First-principles data

calcium-doped HfO2 in the polar Pca2_1 phase, Ca on 6.25% of cation sites with compensating V_O on 3.12% of O sites, cell relaxed to zero stress, single Hf30Ca2O62 SQS, all units switched together via the tetragonal structure by DFT (LDA) (remark: the same calculation in r2SCAN+rVV10 missed its lab check; the tetragonal structure is distorted; real films switch at far lower fields) -> intrinsic coercive field from the maximum slope of the switching path, forward 14.6 MV/cm, intrinsic coercive field from the maximum slope of the switching path, backward 9.8 MV/cm
transition state of the gas-phase reaction HfCpCl3 + Si(NH2)(OSiH3)3 → Hf(NH2)Cl3 + Si(OSiH3)3(cyclo[CHCHCHCHCH]), singlet path; second reactant: a molecular model of an amino group on oxide; surface modeled: silicon oxynitride by ωB97X-D3(BJ) (remark: another of the model's groups binds in the highest saddle, which may lie too low) -> abs(ν_imag) 99 cm^-1, length of the additional Hf-O bond between the two reactants 2.29 Å, bond order (Mayer) of the additional Hf···O bonding interaction between the reactants 0.33, length of the additional C-Si bond between the two reactants 2.51 Å, bond order (Mayer) of the additional C···Si bonding interaction between the reactants 0.29, net Hirshfeld charge on the first reactant moiety -0.11 e
WF6 on C-type (bixbyite) In2O3(111) after fluorination to 3.4 bridging F per square nanometre, molecularly adsorbed at 0.56 per nm² by r²SCAN+rVV10 (remark: at best metastable, as a reacted form is lower in r2SCAN+rVV10; a bond of the surface opens) -> min. d(F–In), adsorbate F to surface In 2.14 Å, min. d(W–O), adsorbate W to surface O 1.88 Å, largest adsorption-induced change in W-F bond length 0.195 Å
a-InGaZnO4, In atom (bonded to 5 O; 3.24 Å from the defect) at interstitial H (charge +1; as a hydroxyl; nearest metals Ga at 2.4 Å, Zn at 2.5 Å, Zn at 2.7 Å, Zn at 2.8 Å and Ga at 3.0 Å) by HSE06 on r²SCAN geometries (remark: such values missed their lab check, which had only other elements; a learned potential made the glass) -> nuclear quadrupole interaction constant C_Q(¹¹⁵In) 362 MHz
the gas-phase ion-pair formation e⁻ + Mo(C2H4)(CO)2 → Mo(CO)2⁻ + C2H4⁺ + e⁻ by CCSD(T)//ωB97X-D3(BJ) (remark: not checked against measurements; some of this molecule's thresholds have a large triples correction) -> thermodynamic threshold energy at 0 K 10.98 eV
wurtzite-type GaN with zinc substituted on 25% and zirconium on 25% of the cation sites, unstressed, one Ga24Zn12Zr12N48 SQS, +P to −P along the lowest unconstrained path located, 48 f.u. switched by DFT (PBEsol) (remark: not checked against measurements) -> activation barrier for ferroelectric switching 65.4 meV per formula unit
interstitial hydrogen near the SiO2-on-Si0.5Ge0.5(001) interface, Si0.5Ge0.5 strained to Si, distance to interface 1 = 0.4 Å, in a-SiO2, CN(Si) = 1 at q = +1, CN(Si) = 1 at q = -1 by HISS (remark: one site in one model; includes a wider rearrangement of the stack; the same calculation in HSE06 missed its lab check) -> energy of the +1/-1 transition level relative to the valence-band edge of Si0.5Ge0.5 0.78 eV
H2 as a molecular interstitial in an amorphous oxide with cation composition In:Zn = 1:2, averaged over sites lining the voids by HSE06 (relaxed in HSE06) + transition-state theory with r²SCAN prefactors (remark: a learned potential made the glass; not checked against measurements) -> log₁₀(k/s⁻¹), H2 to M–H + hydroxyl via the lowest barrier, charge state 0, 100 °C 7.2, log₁₀(k/s⁻¹), H2 to M–H + hydroxyl via the lowest barrier, charge state 0, 250 °C 8.5, log₁₀(k/s⁻¹), H2 to M–H + hydroxyl via the lowest barrier, charge state 0, 400 °C 9.3
zinc-blende ZnSe [F-43m], interstitial Cr, with the pure elements as reservoirs by r²SCAN with HSE06 band edges (remark: a lower state may be missing; not checked against measurements) -> formation energy ΔEf with the Fermi level at the center of the bandgap 1.69 eV, q minimizing the formation energy E_f(q) at EF = Eg/2 above the VBM 1 e
reconstructed clean β-Ga2O3(010) surface after adsorption of 5.1 HBr molecules per nm², surface unit cell of 1.37 nm² by r²SCAN+rVV10 (remark: a rebuilt layer, which a real surface needn't reach; from a provisional projection) -> pre-modification mean ICOHP of the back bonds to Ga that survive, at surface O that becomes bonded to 1 added H -5.88 eV, back-bond strength as mean ICOHP after modification, intact O–Ga bonds of surface O bonded to 1 added H -5.45 eV
4H hexagonal metallic silver by DFT (r2SCAN) (remark: not checked against measurements) -> SF, summed over both spins 35.6 Å⁻², ⟨vF⟩ 14.8 ×10⁵ m/s, N(EF) 0.266 states/(eV atom)
Ru(CO)2 adsorbed on Ru(0001) precovered with 9.8 O per nm², 1.02 nm² cell by rev-vdW-DF2 (remark: this method missed its lab check on clean surfaces) -> formation energy referenced to solid Ru and gas-phase CH4, H2O and H2 3.87 eV, shift in adsorption energy vs. the clean surface (positive if weaker) 1.08 eV
polar orthorhombic (space group No. 29, Pca2_1) ZrO2 containing Nb on 12.5% of cation sites and compensating cation-site vacancies on 3.12% of cation sites, zero stress, one Zr27Nb4O64 SQS supercell, coherent switching, oxygen moving across the cation planes, Pbcm pathway by DFT (LDA) (remark: the same calculation in r2SCAN+rVV10 missed its lab check; real films switch at far lower fields) -> intrinsic coercive field from the maximum slope of the switching path, forward 16.4 MV/cm, intrinsic coercive field from the maximum slope of the switching path, backward 18.0 MV/cm
gaseous InMe(OSiH3)⁻, anion of: methyl(siloxo)indium by ωB97M-V//ωB97X-D3(BJ) -> spin degeneracy of the electronic ground state 1
bond scission step SiClN(C(CH3)(NCH3))(CH3)* → SiN(C(CH3)(NCH3))(CH3)* + Cl* on the Si termination of CoSi2(111) by harmonic transition-state theory on rev-vdW-DF2 (remark: this method missed its lab check on barriers) -> decadic logarithm of the forward rate coefficient in s⁻¹ at 200 °C -0.5, decadic logarithm of the forward rate coefficient in s⁻¹ at 300 °C 1.9, decadic logarithm of the forward rate coefficient in s⁻¹ at 400 °C 3.6, common logarithm of the rate constant of the back reaction in s⁻¹ per site, at 300 °C and unit coverages 1.8
hexagonal La2O3 [P-3m1], Ge on La's site, charge -1, atom: Ge with 3 O at 1.91 to 2.08 Å, part of the defect by r²SCAN ΔSCF (remark: such values missed their lab check) -> Ge 2p core-level shift with respect to Ge_La in the +1 charge state -1.34 eV, Ge 2p BE shift due to initial-state effects, relative to the Ge-on-La defect at q = +1 -1.10 eV, final-state contribution to the Ge 2p core-level shift relative to Ge on the La site in charge state +1 -0.24 eV